Compound  Space group  Theory  Remark  ΔH_f [eV per atom]
Zr4AlAsN2  No. 187  PET-MAD-S 1.6 (machine-learned potential)  -  -1.37
Zr3In  No. 223  PBEsol  -  -0.28
RuNiCu  P4mm  vdW-DF-cx  doubtful: it includes the strain energy of another functional's geometry  0.23
Hf2Ti4CN5  No. 156  r²SCAN  -  -1.77